Computed values

According to DFT-r2SCAN, the scandium–silicon complex (Sc_{Si}–Si_{C}) in 4H-SiC (4H structure, charge state +1, at the silicon site coordinated by 4 C at 1.88 to 1.89 Å and the carbon site coordinated by 4 Si at 1.88 to 1.90 Å) (remark: such values missed their lab check) has an initial-state chemical shift of the carbon 1s binding energy, referenced to the perfect lattice, for the atom with the higher value of 2 distinct kinds lying 3.2 Å from the centre of the defect of 0.65 eV, a C 1s BE(defective) − BE(pristine), initial state only, 2-atom mean for the lower-valued of 2 kinds of site at 3.4 Å from the defect centre of 0.51 eV and an initial-state chemical shift of the carbon 1s binding energy, referenced to the perfect lattice, for the atom with the higher value of 2 distinct kinds lying 3.4 Å from the centre of the defect of 0.98 eV.
At the DFT-r2SCAN level, the sulfur–carbon complex (S_{C}–C_{i}) in C in No. 227 (defect charge of +2) (remark: such values missed their lab check; one k-point can split like atoms by about 0.3 eV) shows a C 1s EB(defective) − EB(pristine) in the initial-state picture for an atom 0.9 Å from the defect centre of 0.48 eV, a C 1s EB(defective) − EB(pristine) in the initial-state picture for an atom 1.3 Å from the defect centre of 1.86 eV, a C 1s EB(defective) − EB(pristine) in the initial-state picture for an atom 1.9 Å from the defect centre of 2.22 eV, a C 1s EB(defective) − EB(pristine) in the initial-state picture for an atom 2.0 Å from the defect centre of 2.40 eV, an initial-state C 1s core-level binding-energy shift relative to the perfect crystal (single atom 2.1 Å from the defect center, lower value of the 2 inequivalent sites at that distance) of 2.22 eV and an initial-state chemical shift of the carbon 1s binding energy, referenced to the perfect lattice, for the atom with the higher value of 2 distinct kinds lying 2.1 Å from the centre of the defect of 2.44 eV.